First-principles data

Crystal & Case & Method & Remark & Mean energy of the lowest majority-spin Ce f level in the conduction band (above the valence band edge) [eV] & Bottom of the lowest majority-spin Ce f level in the conduction band (above the valence band edge) [eV] & Top of the lowest majority-spin Ce f level in the conduction band (above the valence band edge) [eV] & Filling of the lowest majority-spin Ce f level in the conduction band [%] & Share on Ce of the lowest majority-spin Ce f level in the conduction band [%] \\
\hline
R3m-structured InGaZnO4 with 7.7×10²⁰ Ce atoms per cubic centimeter in place of 6.25% of its Ga atoms & Ga and Zn on separate crystal planes, periodically arranged neutral dopants, cell fixed to the undoped r2SCAN one, spin-orbit interaction omitted & r²SCAN & not checked against measurements; its carriers are neither clearly free nor bound & 2.31 & 2.23 & 2.34 & 82 & 83 \\